DFT results

| Crystal | System | Theory | Remark | Result |
|---|---|---|---|---|
| amorphous SiO2 structure of typical density obtained via bond-switching moves | one N2 molecule | r2SCAN on r2SCAN+rVV10 geometries | not checked against measurements; the glass is a bond-switching model | solution energy at the most stable site (relative to the free gas, negative if bound, median of 5 cells) -0.06 eV |
| porous organosilicate glass (SiCOH) with two methyl groups to three Si (modelled as Si27C18O45H54) | one CO2 molecule | rev-vdW-DF2 on r2SCAN+rVV10 geometries | not checked against measurements; the glass is a bond-switching model | solution energy at the most stable site (relative to the free gas, negative if bound, median of 5 cells) -0.34 eV |
| phosphosilicate glass (P/Si molar ratio 0.125, simulated as Si32P4O74) | one CH4 molecule | rev-vdW-DF2 on r2SCAN+rVV10 geometries | not checked against measurements; the glass is a bond-switching model | solution energy at the most stable site (relative to the free gas, negative if bound, median of 5 cells) -0.27 eV |
| amorphous organosilicate dielectric (SiCOH) containing one -CH3 group per silicon atom (simulated as Si22C22O33H66) | one Ar atom | r2SCAN on r2SCAN+rVV10 geometries | not checked against measurements; the glass is a bond-switching model | solution energy at the most stable site (relative to the free gas, negative if bound, median of 5 cells) -0.03 eV |
| non-crystalline SiO2 with 1 mol of OH per 6 mol of Si (simulation cell Si36O75H6) | one N2 molecule | rev-vdW-DF2 on r2SCAN+rVV10 geometries | not checked against measurements; the glass is a bond-switching model | solution energy at the most stable site (relative to the free gas, negative if bound, median of 5 cells) -0.27 eV |
| amorphous silicon oxyfluoride (SiOF) whose F atomic fraction is 7% (represented by Si36F8O68) | one Kr atom | r2SCAN+rVV10 | not checked against measurements; the glass is a bond-switching model | solution energy at the most stable site (relative to the free gas, negative if bound, median of 5 cells) -0.28 eV; ZPE-corrected solution energy at the most stable site (relative to the free gas, negative if bound, median of 5 cells) -0.27 eV |